{"formula": "T′-samarium cuprate", "sg": "I4/mmm", "xc": "DFT-r2SCAN", "electron DOS effective mass [m₀]": 2.5, "effective density of states for electrons at T = 300 K [cm^-3]": 9.7e+19, "energy of the next same-spin conduction band above the lowest conduction band [eV]": 4.48, "hole effective mass mh* [m₀]": 0.50, "hole density-of-states effective mass [m₀]": 2.7, "valence-band effective DOS at 300 K [cm^-3]": 1.1e+20}
{"formula": "C4H12CuN2O6", "sg": "C2/c", "xc": "r2SCAN+rVV10", "electron DOS effective mass [m₀]": 22, "effective density of states for electrons at T = 300 K [cm^-3]": 2.5e+21, "energy of the next same-spin conduction band above the lowest conduction band [eV]": 0.00, "hole effective mass mh* [m₀]": 41, "hole density-of-states effective mass [m₀]": 13, "valence-band effective DOS at 300 K [cm^-3]": 1.2e+21}
{"formula": "NaBaCe2(CO3)4F", "sg": "P63/mmc", "xc": "r2SCAN+U", "electron DOS effective mass [m₀]": 15, "effective density of states for electrons at T = 300 K [cm^-3]": 1.4e+21, "energy of the next same-spin conduction band above the lowest conduction band [eV]": 0.00, "spin splitting between the conduction band edges [eV]": 0.89, "hole density-of-states effective mass [m₀]": 25, "valence-band effective DOS at 300 K [cm^-3]": 3.2e+21}
{"formula": "epidote (Ca2FeAl2Si3O13H)", "xc": "r2SCAN+U", "electron DOS effective mass [m₀]": 28, "effective density of states for electrons at T = 300 K [cm^-3]": 3.8e+21, "energy of the next same-spin conduction band above the lowest conduction band [eV]": 0.00, "hole effective mass mh* [m₀]": 19, "hole density-of-states effective mass [m₀]": 8.7, "valence-band effective DOS at 300 K [cm^-3]": 6.5e+20}
{"formula": "C10H10ClNO3", "sg": "P-1", "xc": "r2SCAN+rVV10", "electron DOS effective mass [m₀]": 7.3, "effective density of states for electrons at T = 300 K [cm^-3]": 4.9e+20, "energy difference between the first and second conduction bands [eV]": 0.00, "hole effective mass mh* [m₀]": 9.2, "hole density-of-states effective mass [m₀]": 9.0, "valence-band effective DOS at 300 K [cm^-3]": 6.7e+20}
{"formula": "YAg2O4", "sg": "C2/c", "xc": "DFT-r2SCAN", "electron DOS effective mass [m₀]": 3.2, "effective density of states for electrons at T = 300 K [cm^-3]": 1.4e+20, "energy of the next same-spin conduction band above the lowest conduction band [eV]": 0.00, "hole effective mass mh* [m₀]": 8.0, "hole density-of-states effective mass [m₀]": 13, "valence-band effective DOS at 300 K [cm^-3]": 1.2e+21}
{"formula": "K3NaNp2S6", "sg": "C2/m", "xc": "r2SCAN+rVV10", "electron DOS effective mass [m₀]": 13, "effective density of states for electrons at T = 300 K [cm^-3]": 1.1e+21, "energy of the next same-spin conduction band above the lowest conduction band [eV]": 0.03, "hole effective mass mh* [m₀]": 16, "hole density-of-states effective mass [m₀]": 16, "valence-band effective DOS at 300 K [cm^-3]": 1.6e+21}
{"formula": "PaBiCs2O6", "sg": "Fm-3m", "xc": "DFT-r2SCAN", "electron DOS effective mass [m₀]": 0.94, "effective density of states for electrons at T = 300 K [cm^-3]": 2.3e+19, "energy difference between the first and second conduction bands [eV]": 2.06, "hole effective mass mh* [m₀]": 2.5, "hole density-of-states effective mass [m₀]": 12, "valence-band effective DOS at 300 K [cm^-3]": 9.8e+20}
{"formula": "zinc cobaltite", "sg": "Fd-3m", "xc": "r2SCAN+U", "electron DOS effective mass [m₀]": 3.0, "effective density of states for electrons at T = 300 K [cm^-3]": 1.3e+20, "energy difference between the first and second conduction bands [eV]": 0.00, "hole effective mass mh* [m₀]": 4.6, "hole density-of-states effective mass [m₀]": 17, "valence-band effective DOS at 300 K [cm^-3]": 1.8e+21}
{"formula": "PbBa3Cl4F4", "sg": "P4mm", "xc": "DFT-r2SCAN", "electron DOS effective mass [m₀]": 0.99, "effective density of states for electrons at T = 300 K [cm^-3]": 2.5e+19, "energy difference between the first and second conduction bands [eV]": 0.84, "hole effective mass mh* [m₀]": 3.8, "hole density-of-states effective mass [m₀]": 5.4, "valence-band effective DOS at 300 K [cm^-3]": 3.1e+20}
{"formula": "Ra(OH)2·H2O", "sg": "P2_1/m", "xc": "DFT-r2SCAN", "electron DOS effective mass [m₀]": 0.42, "effective density of states for electrons at T = 300 K [cm^-3]": 6.8e+18, "energy difference between the first and second conduction bands [eV]": 2.03, "hole effective mass mh* [m₀]": 12, "hole density-of-states effective mass [m₀]": 22, "valence-band effective DOS at 300 K [cm^-3]": 2.5e+21}
{"formula": "FeCuNa2O4", "sg": "P2/m", "xc": "r2SCAN+U", "electron DOS effective mass [m₀]": 5.9, "effective density of states for electrons at T = 300 K [cm^-3]": 3.6e+20, "energy of the next same-spin conduction band above the lowest conduction band [eV]": 0.52, "hole effective mass mh* [m₀]": 2.3, "hole density-of-states effective mass [m₀]": 4.2, "valence-band effective DOS at 300 K [cm^-3]": 2.1e+20}